Crystal & Space group & Case & Theory & Remark & Result \\
\hline
amorphous Y2O3 with one added Ir atom & - & EF halfway between the valence and conduction band edges & r2SCAN & not checked against measurements; a learned potential made the glass & energetically favored charge state 1 e \\
an O vacancy with added 2 F near the interface of amorphous La2O3 on amorphous SiO2 & - & 0.5 Å into the amorphous La2O3 from interface 1 & HSE06 & one site in one model & total spin magnetization in charge state -1 1 Bohr magnetons; largest atomic Hirshfeld spin population, on Si, charge state -1 0.56 Bohr magnetons \\
gas-phase oxidative addition NbCp(CO)3 + CH3CH2I → Nb(C2H5)CpI(CO)3 & - & - & ωB97X-D3(BJ) & - & Hirshfeld charge of Nb in the first reactant 0.40 e; C–I bond length (reacting bond, second reactant) 2.13 Å; BO_Mayer(C–I) of the reacting bond in reactant 2 1.03; q(C) (Hirshfeld, reacting atom of reactant 2) -0.08 e \\
GaP (gallium phosphide) & - & Ga antisite on the P site, charge +1, spin 3/2, about Td symmetry, nucleus: P with 4 Ga at 2.36 Å, 6.68 Å from the atom with the most spin, mean of 12 alike & DD-PBE0 on HSE06 geometries & the ground state is unsure; the isotropic part lacks core polarization & ³¹P isotropic hyperfine interaction a_iso -0.39 MHz; b(³¹P) (A∥ = a + 2b) 0.48 MHz \\
initially bare Ta(110), after adsorbing 3.3 O per nm² & - & 0.92 nm² cell & r2SCAN+rVV10 & from a provisional projection & mean O-Ta ICOHP for added oxygen bonded to 3 Ta -4.86 eV; mean BO(O–Ta) by ICOBI, added O bonded to 3 Ta 0.60 \\
P substituted for Co at the Σ3 (112)[1-10] STGB in cubic fluorite-type CoSi2 & - & one segregated atom for every 1.04 nm² of boundary & RPBE & not checked against measurements; a lower, rearranged form isn't counted; the fracture surfaces are metastable & effect of solute on work of separation, per solute atom, Rice-Wang (positive = cohesion-enhancing, negative = embrittling), ground-state solute site on either fracture surface -1.88 eV \\
Ti diffusion along the symmetric tilt grain boundary of hcp Ru with boundary plane (11-24) and tilt axis [1-100] & - & - & RPBE & the same calculation in r2SCAN missed its lab check & Em(Ti_Ru–V_Ru) along [1-100] 2.10 eV; Em(Ti_Ru–V_Ru) along [22-4-3] 2.13 eV; Em of the Ti interstitial/interstitialcy along [1-100] 1.71 eV; Em of the Ti interstitial/interstitialcy along [22-4-3] 1.56 eV \\
Ag & Fm-3m & in tension along [211], other stresses relaxed & r2SCAN & this method missed its lab check; in r2SCAN an instability sets in before the peak & ideal strength in tension (first peak of the true stress vs. strain curve) 6.74 GPa; σ_ideal/E 0.087 \\
perovskite-type SrTiO3 in which bismuth replaces 2 of the strontium atoms and scandium replaces 2 of the titanium atoms in 8 formula units & - & one SQS, stress-free, space group Cc, pseudocubic axes a ≤ b ≤ c, single domain at 0 K and fixed strain & r2SCAN+rVV10 with PBEsol's Born charges and ε∞ & this method missed its lab check; the cell is polar, so this may be a frozen ferroelectric's response; omits the quantum motion that keeps real SrTiO3 non-polar & minimum eigenvalue of the total (electronic + ionic) dielectric tensor 31.4; second-largest eigenvalue of the total (electronic + ionic) dielectric tensor 48.0; largest eigenvalue of the static dielectric tensor 105 \\
the aqueous cleavage of the Ti-N bond of Ti(OH)3-NHTi(OH)3 (a cluster model of the oxidised surface of a nitride of Ti) by H3PO4 & - & 3 further explicit waters, etchant at 1 mol/L, a path on which the metal first binds the new group & PBE0-D3(BJ)/SMD//B3LYP-D4 & this method missed its lab check; the change with temperature is unreliable; rough, as its top isn't a saddle; the metal has fewer neighbors than in many solids, so may react far more easily than its film; the metal may hold too few waters; ωB97M-V's barriers on metals are below measured ones; forms with a further bridge, which can be much lower, were left out & lg(k/s⁻¹) per bond from Eyring theory at 80 °C and c(etchant) = 1 mol/L 6.3; lg(k/s⁻¹) per bond from Eyring theory at 160 °C and c(etchant) = 1 mol/L 7.6 \\
m-hafnium oxide & - & interstitial Li adjacent to Lu incorporated on the Hf sublattice, charge +1, spin 1/2, about C1 symmetry, nucleus: Li with 5 O at 1.80 to 2.31 Å, 2 Hf at 2.48 to 2.75 Å and 1 Lu at 2.60 Å, part of the defect, 3.43 Å from the atom with the most spin & HSE06 & - & smallest-magnitude principal component of the ⁷Li HFC tensor 0.79 MHz; intermediate-magnitude principal value of the ⁷Li hyperfine tensor -0.79 MHz; ⁷Li principal hyperfine coupling constant of largest magnitude -1.25 MHz \\
GaN (gallium nitride) & P63mc, #186 & interstitial O at the threading mixed (a+c) dislocation, Burgers vector b = 1/3⟨11-23⟩, ξ ∥ [0001], glide plane (1-100), most stable core structure found, defect spacing of 10.4 Å along the dislocation line & r2SCAN & not checked against measurements & core-site defect level (+1/-1) above bulk Ev 1.58 eV; core-site defect level (-1/-2) above bulk Ev 1.67 eV; ε(+2/+1) − E_VBM in the bulk 0.99 eV; ε(+1/0) − E_VBM in the bulk 1.01 eV; ε(0/-2) − E_VBM in the bulk 2.14 eV \\